First-principles data

At the LAK on r²SCAN geometries level, a Zn atom (bonded to 4 O; 1.97 Å from the defect) at an O vacancy (charge +2; the missing O was bonded to 1 Ga and 2 Zn; nearest metals Zn at 2.0 Å, Ga at 2.0 Å, Zn at 2.2 Å, Ga at 3.2 Å and Zn at 3.2 Å) in a-Ga-Zn-O (cation ratio Ga:Zn = 1:2) (remark: such values missed their lab check; a learned potential made the glass; includes a lasting rearrangement of the glass) shows a ⁶⁷Zn quadrupolar coupling constant C_Q of -20.0 MHz.
According to r²SCAN, a Zn atom (bonded to 4 O; 2.30 Å from the defect) at interstitial H (charge +1; as a hydroxyl; nearest metals Zn at 2.3 Å, Zn at 2.3 Å, Zn at 2.5 Å, Zn at 2.6 Å and Zn at 2.6 Å) in a-Ga-Zn-O (cation ratio Ga:Zn = 1:5) (remark: such values missed their lab check; a learned potential made the glass) has a ⁶⁷Zn quadrupolar coupling constant C_Q of 27.7 MHz and an asymmetry parameter of the nuclear quadrupole interaction of 0.32.